With DFT (r2SCAN), we obtain for Pb3SnMo2 in Fmm2, No. 42 a density of states within about 0.4 eV of the Fermi energy of 0.522 states/eV per atom, a highest zone-center phonon frequency of the computed cell of 193.9 cm-1 and a formation energy referenced to the I4/mcm phases of MoSn2 and MoPb2 of 10.16 meV/atom.
Calculations on Ni4Co4AsP3 in I4mm, No. 107 (2.5 GPa) with r²SCAN+SOC yield a density of states within about 0.4 eV of the Fermi energy of 0.348 states/eV per atom.
Calculations on ZrSc7Sn4 in I-42m with r²SCAN+SOC yield a density of states within about 0.4 eV of the Fermi energy of 0.724 states/eV per atom.
With HSE06+D3(BJ), we obtain for Mo2Ta2S7Se in P3m1, No. 156 a density of states within about 0.4 eV of the Fermi energy of 0.275 states/eV per atom.
With DFT-LDA, we obtain for NiZn3Sr2Si4N2 in C222, No. 21 a density of states within about 0.4 eV of the Fermi energy of 0.255 states/eV per atom.
With vdW-DF2, we obtain for ScBa2AsS6 in Fm-3m, No. 225 a density of states within about 0.4 eV of the Fermi energy of 0.904 states/eV per atom.
Calculations on SnGe2Sb2Te6 in R3m, No. 160 with rVV10 yield a density of states within about 0.4 eV of the Fermi energy of 0.259 states/eV per atom, a VRH shear modulus G of 17.56 GPa, a VRH Young's modulus of 44.58 GPa, an elastic stiffness constant C11 of 64.22 GPa, an elastic stiffness constant C12 of 23.90 GPa and an elastic stiffness constant C13 of 21.83 GPa.
Calculations on TiTe3 in P21/m with r²SCAN+D3(BJ) yield a density of states within about 0.4 eV of the Fermi energy of 0.335 states/eV per atom and a highest zone-center phonon frequency of the computed cell of 259.3 cm-1.
Calculations on ZrWSn2S8 in C2/m with hybrid DFT (HSE06) yield a density of states within about 0.4 eV of the Fermi energy of 0.270 states/eV per atom.
Calculations on Ga2Cu4PtNi5 in C2/m, No. 12 with HSEsol (remark: doubtful: it relaxed to a cell whose proportions differ from the given one's by over 8%) yield a density of states within about 0.4 eV of the Fermi energy of 0.280 states/eV per atom and a formation energy referenced to the Cmmm phases of Ni3Cu2Ga and Pt3Cu2Ga of 21.61 meV/atom.
With DFT (r2SCAN), we obtain for NbMoS2Se2 in Amm2, No. 38 a density of states within about 0.4 eV of the Fermi energy of 0.466 states/eV per atom.
With DFT (r2SCAN), we obtain for Cu3O in P-31m, No. 162 a density of states within about 0.4 eV of the Fermi energy of 0.239 states/eV per atom and a highest zone-center phonon frequency of the computed cell of 437.2 cm-1.
With DFT (PBEsol), we obtain for Pd2Mg2Ca in I4/mmm, No. 139 a density of states within about 0.4 eV of the Fermi energy of 0.371 states/eV per atom and a highest zone-center phonon frequency of the computed cell of 329.0 cm-1.
With r²SCAN+SOC, we obtain for AlVTi2C2 in P63mc, No. 186 a density of states within about 0.4 eV of the Fermi energy of 0.387 states/eV per atom.
Calculations on Sn8PtIr3 in Pm-3m, No. 221 with DFT (r2SCAN) (remark: doubtful) yield a density of states within about 0.4 eV of the Fermi energy of 0.318 states/eV per atom.
With EV93, we obtain for Re4S5Se3 in P3m1, No. 156 (using the W4S5Se3 cell parameters) a density of states within about 0.4 eV of the Fermi energy of 0.823 states/eV per atom, a spin polarization near E_F of 29.06 % and a maximum atom-resolved spin moment of 0.704 μB.
With hybrid DFT (HSE06), we obtain for PdSrSb in Cmcm, No. 63 (remark: doubtful) a density of states within about 0.4 eV of the Fermi energy of 0.468 states/eV per atom.
With DFT (r2SCAN), we obtain for WMoTa4 in Cmmm, No. 65 a density of states within about 0.4 eV of the Fermi energy of 0.914 states/eV per atom, a highest zone-center phonon frequency of the computed cell of 221.0 cm-1 and a formation energy referenced to the Cmmm phases of Ta5W and Mo5W of -31.55 meV/atom.
Calculations on ScYSb in P4/nmm, No. 129 with rSCAN yield a density of states within about 0.4 eV of the Fermi energy of 0.777 states/eV per atom.
With DFT (r2SCAN), we obtain for SnRh2Nb in I4/mmm, No. 139 a density of states within about 0.4 eV of the Fermi energy of 0.605 states/eV per atom and a highest zone-center phonon frequency of the computed cell of 248.1 cm-1.
With DFT (r2SCAN), we obtain for Zn2AuZr3 in P4/mmm, No. 123 a density of states within about 0.4 eV of the Fermi energy of 0.732 states/eV per atom and a highest zone-center phonon frequency of the computed cell of 242.7 cm-1.
With SCAN, we obtain for ScYSeS in Pm, No. 6 a density of states within about 0.4 eV of the Fermi energy of 0.388 states/eV per atom.
With sX-LDA, we obtain for Sn2Ta in I4/mcm, No. 140 a density of states within about 0.4 eV of the Fermi energy of 0.496 states/eV per atom.
With mBEEF, we obtain for Zr6CN5 in P-3m1, No. 164 a density of states within about 0.4 eV of the Fermi energy of 0.295 states/eV per atom.
With DFT (PBEsol), we obtain for Co4Ge in I4/m a density of states within about 0.4 eV of the Fermi energy of 1.272 states/eV per atom, a spin polarization near E_F of -43.52 %, a highest zone-center phonon frequency of the computed cell of 281.9 cm-1 and a maximum atom-resolved spin moment of 1.197 μB.
With LAK, we obtain for AlGaInSbP4 in Pm, No. 6 a density of states within about 0.4 eV of the Fermi energy of 0.104 states/eV per atom.
With vdW-DF, we obtain for pyrite IrO2 a density of states within about 0.4 eV of the Fermi energy of 0.655 states/eV per atom.
With HISS+SOC, we obtain for Sc6As2PSe3 in C2/m a density of states within about 0.4 eV of the Fermi energy of 0.308 states/eV per atom.
Calculations on Sn3Si2Ge2C3 in Cm, No. 8 with AM05 yield a density of states within about 0.4 eV of the Fermi energy of 0.192 states/eV per atom.
Calculations on Zn2Au2Sr in Fmmm, No. 69 with BEEF-vdW yield a density of states within about 0.4 eV of the Fermi energy of 0.430 states/eV per atom.
Calculations on Cu2VNb2 in Fmmm, No. 69 with DFT-LDA yield a density of states within about 0.4 eV of the Fermi energy of 0.683 states/eV per atom.
Calculations on Cu8NbTaTi2 in C2/m, No. 12 with vdW-DF-cx yield a density of states within about 0.4 eV of the Fermi energy of 0.463 states/eV per atom.